Computed values

- SnSi4Ge5 [Cm]: PBE unit-cell edge length a 13.38 Å, b 4.036 Å, cell length c 9.896 Å, volumetric mass density 4.236 g/cm3, average distance from each atom to its closest neighbor 2.442 Å, cell angle beta (conventional cell) 119.4 degrees